First-principles data

At the r2SCAN level, LaNb8O14 [Pbam] shows a shear modulus of elasticity of 106 GPa and a Young's modulus (Y) of 271 GPa.